Computed values

At the r2SCAN+rVV10 level, the reaction [C4H9O3P]H* + RuCp2 → [C4H9O3P]Ru(C5H5)* + CpH (RuCp2 = bis(cyclopentadienyl)ruthenium) at a full inhibitor layer of butylphosphonic acid (bound by BuPO3H2 + OH* → PC4H10O3* + H2O; 3.4 per nm²), less one molecule per cell, on amorphous SiO2 with 4.1 OH per nm² (1.45 nm² cell) (remark: one patch of a glass that a learned potential made; the slab has a lower form) shows a partial charge of the reacting O atom at the transition state from Bader analysis of -1.44 e, a partial charge of the reacting H atom at the transition state from Bader analysis of 0.49 e, a partial charge of the reacting Ru atom at the transition state from Bader analysis of 0.77 e and a partial charge of the reacting C atom at the transition state from Bader analysis of -0.18 e.
According to r2SCAN-D4//ωB97X-D3(BJ), the gas-phase protolysis RhCp(CO)2 + HCOOH → Rh(HCOO)(CO)2 + CpH (remark: the same calculation in ωB97M-V missed its lab check on transition metals' reaction enthalpies) has a heat of reaction ΔH at 298 K of 62.5 kJ mol⁻¹.
According to PBEsol on r2SCAN+rVV10 geometries, W substituting for Hf at the 180° domain wall on (010) in ferroelectric orthorhombic (Pca2_1) HfO2 (defect of charge +2 at (0, 0, 0) in paraelectric parent coordinates, one per 106 Å² of Pbca-like wall, tetragonal pattern inverted, polar layers unshifted, oxygen traversing the cation plane as the wall advances) (remark: not checked against measurements; uncorrected for its images' field, which can attract the wall) has an energy barrier for the domain wall to step through the defect in the easier direction of 1.518 eV, a domain-wall step barrier through the defect, harder direction of 1.528 eV, an overall energy barrier for the domain wall to pass the defect, easier direction of 1.700 eV and an overall migration barrier of the domain wall past the defect in the harder direction of 1.700 eV.
At the r2SCAN with semicore states level, an In atom (bonded to 5 O at 2.05 to 2.31 Å) in amorphous InGaZnO_x (In/Ga/Zn molar ratio 1/3/6) (sample 4, generated by quenching, no defect introduced) (remark: such values missed their lab check, which had only other elements; a learned potential made the glass) shows a ¹¹⁵In quadrupolar coupling constant C_Q of 354 MHz.
According to r2SCAN+rVV10, a 5-layer stack of BN in Ab Bc Ab Ca Ab stacking (sites labeled bottom to top, uppercase for anions and lowercase for cations) (remark: not checked against measurements) has an interlayer binding energy per interface of 21.53 meV/Å².
According to PBE0-D3(BJ), gaseous SiCl(OiPr)3 has a r(Si-Cl) between the central atom and the ligand of 2.069 angstrom, a r(Si-O) between the central atom and the ligand of 1.613 angstrom, an intrinsic atomic orbital partial charge on the central silicon of 1.66 e and a QTAIM atomic charge q(Si) at the central atom of 3.21 e.
According to LDA on r2SCAN+rVV10 geometries, a freestanding ZrO2 membrane with (100) faces and 8 cation layers, derived from the tetragonal P42/nmc polymorph (indexed with a = 3.6 Å, b = 3.6 Å, c = 5.2 Å, coverage of 1 HCl per 37 Å² on each surface) (remark: not checked against measurements; sensitive to the arrangement of H) has an absolute electrostatic potential energy difference between the vacuum regions on either side of the slab of 0.01 eV.
At the r²SCAN level, titanium antimonide (TiSb2) [No. 140] (r2SCAN-optimized geometry) shows a ballistic conductance per unit area across the (001) plane of 0.113 ×10¹⁵ S/m², a ballistic conductance per unit area across the (100) plane of 0.0941 ×10¹⁵ S/m², a ballistic conductance per unit area across the (110) plane of 0.0929 ×10¹⁵ S/m², a ballistic conductance per unit area across the (101) plane of 0.108 ×10¹⁵ S/m² and a ballistic conductance per unit area across the (111) plane of 0.107 ×10¹⁵ S/m².
According to ωB97M-V/C-PCM//B3LYP-D4, the aqueous cleavage of the Al-O bond of Al(OH)2(H2O)-OSi(OH)3 (a cluster model of a silicate of Al) by two HF (extra explicit H2O: 3, etchant: 1 mol/L, preassociated, pathway: metal binds incoming ligand first) (remark: this method missed its lab check; includes the metal's uptake of water; the metal may hold too few waters; forms with a further bridge, which can be much lower, were left out) has a Gibbs free energy of association of the separated reactants into the reactant complex at 25 °C of -27.1 kJ mol⁻¹, a relative Gibbs energy of TS1 (Al-F bond forming and H transfer, 25 °C, separated reactants taken as zero) of 2.8 kJ mol⁻¹, a G_rel of the 1st intermediate (intact bond, new metal-bound group other than H2O, T = 25 °C, referenced to separated reactants) of -67.9 kJ mol⁻¹, a ΔG‡(TS2) with respect to the separated reactants for Al–F bond formation at 25 °C of -35.4 kJ mol⁻¹, a Gibbs free energy of the second intermediate (bond intact, new non-water ligand on the metal) relative to the separated reactants at 25 °C of -106.5 kJ mol⁻¹ and a G_rel of the 3rd TS (2 H transfers, T = 25 °C, separated reactants as reference) of -60.7 kJ mol⁻¹.
According to PBE0-D3(BJ)//ωB97X-D3(BJ), gaseous RuF2Cl⁺ (quintet, cation of: chlorodifluororuthenium) (remark: the singlet is spin-contaminated, so the true gap may differ much; a ground state's spin is unsure) has a ΔE(quintet → singlet) excluding zero-point energy of 0.51 eV.
According to r²SCAN, an O atom (bonded to 2 In and 1 Ga; 3.60 Å from the defect) at interstitial H (charge -1; as a hydroxyl; nearest metals Ga at 2.6 Å, In at 2.6 Å, In at 2.6 Å, In at 2.7 Å and In at 3.2 Å) in amorphous ternary oxide containing indium and gallium in a mole ratio of 1 to 1 (remark: such values missed their lab check; a learned potential made the glass; it may ionize in a larger cell; metals trap two of the electrons, and in HSE06 such forms are almost never as stable as charge +1) has a C_Q (e²qQ/h) of ¹⁷O of 6.12 MHz and an asymmetry parameter of the nuclear quadrupole interaction of 0.23.
At the HSE06 ΔSCF on r2SCAN+rVV10 geometries level, a C atom (in C12H30HfN3; bonded to 3 H and C; one of 6 alike) of the adsorbed product of the step N-H* + Hf(NEt2)4 → N-Hf(NEt2)3* + HNEt2 on β-Si3N4 (0001) with surface densities of 6.0 nm⁻² for NH2 and 6.0 nm⁻² for NH (adsorbed at an areal density of 0.67/nm²) (remark: its lab check passed, but had no case like this; the product may have lower forms) shows a C 1s binding energy (referenced to the vacuum level of the adsorbate-free surface, calibrated to one measured line) of 288.85 eV.
At the detailed balance with unit sticking on r2SCAN+rVV10//rev-vdW-DF2 level, AlH(CH3)Cl(ads) on CoAl(110) with Al/Co termination (remark: the same calculation in rev-vdW-DF2 missed its lab check on binding energies; some starts fell apart, so it may be short-lived; the slab's lower magnetic state isn't used) shows a common logarithm of the desorption rate coefficient k_des in s⁻¹ at 200 °C of -14.4, a common logarithm of the desorption rate coefficient k_des in s⁻¹ at 300 °C of -9.0 and a common logarithm of the desorption rate coefficient k_des in s⁻¹ at 400 °C of -5.2.
At the HSE06 on r2SCAN geometries level, Cd-doped ZnO (P63mc, 2.78% of Zn sites substituted, 1.2×10²¹ cm⁻³) (periodically repeated neutral dopants, lattice constants fixed at the undoped r2SCAN values, no SOC) (remark: not checked against measurements) shows a v_doped/v_undoped (conduction band velocity, supercell folding corrected, at the filling level for one electron per dopant) of 0.99, an unfolded conduction band (CB) weight at the Fermi level for an electron density equal to the dopant density of 98 %, a proportion of conduction-band wavefunction weight on Cd sites at EF assuming one electron per dopant of 3.4 % and a projected weight of the undoped conduction band on the atom to be replaced, at the level one electron per dopant would reach of 1.3 %.
According to LDA, polar orthorhombic (Pca21) Hf0.5Zr0.5O2 with Sn on 18.8% of the cation sites (stress-free, one quasi-random Hf13Zr13Sn6O64 cell, single domain, axis 1 the long one and 3 along the polarization as counted from fluorite) (remark: not checked against measurements) has a piezoelectric stress coefficient e33 of -2.32 C/m2, a piezoelectric stress coefficient e31 of -2.69 C/m2, a piezoelectric stress coefficient e32 of -1.90 C/m2, a piezoelectric stress coefficient e15 of -0.38 C/m2 and a piezoelectric stress coefficient e24 of 0.45 C/m2.
According to PBE0-D3(BJ)/SMD//B3LYP-D4 with 12 explicit outer waters, the reaction [PbCl3(H2O)]⁻ + Cl⁻ ⇌ [PbCl4]²⁻ + H2O in aqueous solution (remark: the same calculation in ωB97M-V/SMD missed its lab check; the method's mean absolute error on like measurements is 2.2 log units; a species may have a lower form) has a common logarithm of the equilibrium binding constant at 25 °C of -1.1.
At the transition-state theory with Eckart tunneling on PW6B95-D3(BJ)//ωB97X-D3(BJ) level, the gas-phase abstraction MoF6 + H → MoF5 + HF (remark: not checked against measurements) shows a log10 of the high-pressure-limit rate constant (cm³ molecule⁻¹ s⁻¹) at 100 °C of -12.3, a log10 of the high-pressure-limit rate constant (cm³ molecule⁻¹ s⁻¹) at 200 °C of -11.8, a log10 of the high-pressure-limit rate constant (cm³ molecule⁻¹ s⁻¹) at 300 °C of -11.4 and a log10 of the high-pressure-limit rate constant (cm³ molecule⁻¹ s⁻¹) at 400 °C of -11.0.
At the HSE06 on r2SCAN geometries level, a recoiling Al atom in aluminum oxide (Al2O3) (α-Al2O3 structure type, 6 coordinating O atoms, supercell of 190 atoms at 0 K, launched along [1 -0.12 -0.88 -0.05] with 81 eV of kinetic energy, 38° from the vector to a coordinating atom, Al atom 2.7 Å ahead lying 0.8 Å off the recoil line, individual trajectory) (remark: not checked against measurements) shows a stored energy E_stored of the displacement damage after structural relaxation of 11.42 eV.
At the ωB97M-V//ωB97X-D3(BJ) level, dissociative electron attachment to gas-phase HfCl(OH) yielding Cl⁻ and Hf(OH) (remark: not checked against measurements; the spin-orbit correction may lower a closed shell slightly too much) shows a thermodynamic threshold energy at 0 K of 1.62 eV.
According to r²SCAN, an O atom (bonded to 2 In and 2 Ga; to 1 In and 2 Ga without the defect; 2.36 Å from the defect) at an O vacancy holding two H (charge +2; as one H on metal and a hydroxyl; the missing O was bonded to 3 In; nearest metals In at 2.0 Å, In at 2.2 Å, In at 2.2 Å, Ga at 3.0 Å and Zn at 3.1 Å) in amorphous InGaZnO_x (In/Ga/Zn molar ratio 4/2/3) (remark: such values missed their lab check; a learned potential made the glass) has a C_Q (e²qQ/h) of ¹⁷O of 2.72 MHz and an asymmetry parameter of the nuclear quadrupole interaction of 0.67.
At the ωB97M-V//ωB97X-D3(BJ) level, the gas-phase dissociation Ir(hfac)(C2H4)2 → Ir(hfac)(C2H4) + C2H4 (hfac: hexafluoroacetylacetonato) (remark: not checked against measurements) shows a BDE(0 K) of 2.32 eV.
According to r2SCAN+rVV10, N_i in 2H-WS2 has a nearest-neighbour distance dNN of N (neighbour: S), charge 0 of 1.67 angstrom and a nearest-neighbour distance dNN of N (neighbour: S), charge -1 of 1.68 angstrom.
At the PBEsol on rescaled r2SCAN geometries level, C_i in Ru [No. 194] (energetically preferred site, surrounded by 6 Ru, C chemical potential set by diamond) (remark: the same calculation in r2SCAN missed its lab check on heats of solution) shows a solution energy E_sol excluding zero-point energy of 1.59 eV.
At the rev-vdW-DF2 level, SiClI(ads) → SiI(ads) + Cl(ads) on NiSi(111) with mixed Ni/Si termination (remark: not checked against measurements; the surface itself rearranges; a bond is so stretched that an adsorbate may be little more than its pieces) shows a reaction energy relative to isolated adsorbed species, without coadsorbate interactions of -0.80 eV.
According to PBEsol ΔSCF on r2SCAN+rVV10 geometries, an As atom (bonded to 3 Cu of the surface) of reacted AsCl3 (split into As (on Cu) and 3 × Cl (on Cu)) on bare Cu(111) surface (adsorbed at an areal density of 1.14/nm²) (remark: its lab check passed, but had no case like this; its calibration, in a metal, may not carry over; other products may be lower) has an As 3d5/2 core-level binding energy relative to EF (calibrated against one experimental peak) of 40.19 eV.
At the r²SCAN level, a Ga atom (bonded to 4 O; 1.79 Å from the defect) at an O vacancy (charge +2; the missing O was bonded to 1 Ga and 2 Zn; nearest metals Ga at 1.8 Å, Zn at 2.1 Å, Zn at 2.2 Å, Ga at 3.2 Å and Zn at 3.5 Å) in amorphous ternary oxide containing gallium and zinc in a mole ratio of 1 to 1 (remark: not checked against measurements; a learned potential made the glass; without the cell's charged background, about 0.2 eV higher per unit of positive charge; with the core hole its sign may differ) shows an initial-state Ga 1s binding energy relative to the average for gallium in the defect-free film of 0.40 eV and a Ga 1s binding energy shift without final-state effects, relative to the same atom in the absence of the defect of 0.39 eV.
At the HISS level, O vacancy near the amorphous Al2O3/amorphous InGa3Zn2O8 interface (d = 3.9 Å from interface 2 into a-InGa3Zn2O8, first shell 2 Ga / 1 Zn) (remark: one site in one model; a metastable level in HSE06; the same calculation in HSE06 missed its lab check) shows an ε(+1/0) − E_VBM, a-InGa3Zn2O8 of 2.59 eV.
At the r2SCAN + T-matrix and Boltzmann transport level, H_N in wurtzite AlN [No. 186] (q = +2, defect density 1×10²⁰ cm⁻³, without phonon-carrier scattering, orientational average) (remark: this method missed its lab check on dopants that give free carriers; the defect's scattering is probably a little low) shows a lattice thermal conductivity at 300 K with defect scattering from force-constant changes only of 167 W/(m·K).
At the scalar-relativistic r2SCAN level, an isolated Si⁰–Co⁰ atom pair (best candidate found for the electronic ground state) shows an ε_HOMO(R = 0.2 Å) of -4.03 eV, an ε_HOMO(R = 0.25 Å) of -2.93 eV, an ε_HOMO(R = 0.3 Å) of -2.61 eV, an ε_HOMO(R = 0.35 Å) of -2.37 eV, an ε_HOMO(R = 0.4 Å) of -2.42 eV and an ε_HOMO(R = 0.45 Å) of -3.85 eV.
At the r2SCAN ΔSCF level, an In atom (neighbours O at 2.04, 2.11, 2.13, 2.16 and 2.20 Å; nearest metal In at 3.18 Å) in low-density a-InGaZnO4 model with ρ = 4.75 g·cm⁻³ (sample 6, generated by quenching, no defect introduced) (remark: not checked against measurements; a learned potential made the glass) shows an In 3d core-level shift (CLS) from the mean In binding energy in the pristine film of -0.06 eV.
At the r2SCAN-D4//ωB97X-D3(BJ) level, the gas-phase EI fragmentation pathway TiF3 + e⁻ → TiF2 + F⁺ + 2e⁻ (remark: not checked against measurements) shows a thermodynamic threshold energy at 0 K of 23.98 eV.
According to harmonic transition-state theory on optB88-vdW//rev-vdW-DF2, loss of one Br atom from adsorbed SiH3Br to the surface, forming SiH3* and Br*, on Si-terminated Mo3Si(110) (remark: the same calculation in rev-vdW-DF2 missed its lab check on barriers; it probably has a faster way to split) has a log10 k_fwd (s⁻¹) at 200 °C of 11.1, a log10 k_fwd (s⁻¹) at 300 °C of 11.3, a log10 k_fwd (s⁻¹) at 400 °C of 11.5, a log₁₀(k_−1/s⁻¹), reverse step, per site with θ = 1 for each reacting adsorbate, T = 300 °C of 10.5 and a log₁₀ of the surface reaction probability per collision from the gas phase at 300 °C of 0.0.